ScV4Ru5 [P4/mmm], (101) surface, 11.8 Å film | DFT-r2SCAN | average nearest-neighbour interatomic distance 2.487 angstrom | film thickness measured between the outermost atomic centers 10.88 angstrom | shortest interatomic distance 2.295 angstrom